Compound, Space group, System, Theory, Remark, Workfunction [eV]
La3ZnN, R-3c, "(11-20) surface, 7.0 Å film", r²SCAN+D3(BJ), -, 2.25
ScFeC2, #129, "(100) slab, 6.6 Å thick film", PBEsol+SOC, -, 3.82
ordered Ta0.8Nb0.2Mo, #123, "(110) slab, 9.0 Å thick film", HSEsol, -, 4.77
ScAg2Zn, #63, "(001) slab, 9.2 Å thick film", r²SCAN, -, 4.21
ScAgGa, #194, "(11-20) slab, 6.7 Å thick film", HSE, -, 4.41
Ba3Ag4Sn2, C2/m, "(001) surface, 9.3 Å film", DFT-LDA, -, 3.72
CaPtGe, #44, "(100) slab, 6.5 Å thick film", SCAN+rVV10, -, 3.78
LaCu2P2, #139, "(100) slab, 3.9 Å thick film", DFT-LDA, -, 3.95
PdNi2Ge2, #6, "(010) slab, 9.2 Å thick film", r²SCAN, -, 4.76
BaSrIn, -, "(110)-oriented slab, slab thickness of about 14 Å", HISS, -, 2.76
Pt8PdAl2, #12, "(001) slab, 17.8 Å thick film", r²SCAN+SOC, -, 4.96
La3Cu, #44, "(100) slab, 5.4 Å thick film", HSE, -, 3.02
Ir5Rh4, #71, "(001) slab, 17.1 Å thick film", rev-vdW-DF2, -, 5.74
NbMo4, Fmmm, "(010) surface, 4.5 Å film", r²SCAN, -, 4.48
ScMnGe, #129, "(001) slab, 13.4 Å thick film", optB86b-vdW, -, 3.41
HfAg, #129, "(001) slab, 19.6 Å thick film", rev-vdW-DF2, -, 4.26
AgIn2AsSe2, #119, "(100) slab, 6.4 Å thick film", r²SCAN, -, 4.69
ScFe4As2, #136, "(001) slab, 9.3 Å thick film", HSE, doubtful, 4.14
V2RhC, P63/mmc, "(11-20) surface, 7.1 Å film", DFT-LDA, -, 4.01
TaIr2, -, "(010)-oriented slab, t ≈ 12 Å, outermost Ir atoms replaced with Au", HSE, -, 4.79
Au3InSbBi, #11, "(010) slab, 8.2 Å thick film", r²SCAN, -, 4.07
Mo4Cr3, #139, "(100) slab, 4.5 Å thick film", DFT-LDA, -, 4.27
Y4Co4Ga, #12, "(010) slab, 8.0 Å thick film", GGA-PBEsol, -, 3.30
YAl, #221, "(110) slab, 5.0 Å thick film", r²SCAN, -, 3.13
Ti2NbSn, Cmcm, "(001) surface, 9.4 Å film", MS-B86bl, -, 4.18
AuBi, Fm-3m, "(110) surface, 6.2 Å film", GGA-PBEsol, "doubtful: the k-mesh, or the interpolation on it, may be too coarse", 4.39
SrAu2Sn2, #129, "(100) slab, 7.0 Å thick film", r²SCAN, -, 3.89
ordered Ta0.5Nb0.5Mo, #123, "(110) slab, 9.0 Å thick film", optB88-vdW, -, 4.73
SrAg3Ga, #107, "(100) slab, 9.4 Å thick film", HSE, -, 3.55
Mg5La6Ag, #65, "(100) slab, 8.2 Å thick film", r²SCAN, -, 3.20
MgLaSi2, #141, "(110) slab, 4.5 Å thick film", vdW-DF, -, 3.11
Nb2V2CN3, #156, "(11-20) slab, 4.3 Å thick film", GGA-PBEsol, -, 3.96